Simulation summary

With r2SCAN meta-GGA, we obtain for a Ga atom (bonded to 4 O; 3.46 Å from the defect) at an O vacancy holding two H (charge 0; as two H on metals; the missing O was bonded to 2 In and 1 Zn; nearest metals In at 2.0 Å, In at 2.1 Å, Zn at 2.2 Å, Ga at 2.9 Å and Zn at 3.3 Å) in a-InGaZnO4 (cooling rate 3 K/ps) (remark: such values missed their lab check; a learned potential made the glass) a C_Q (e²qQ/h) of ⁷¹Ga of 16.3 MHz and a quadrupole asymmetry parameter η of 0.52.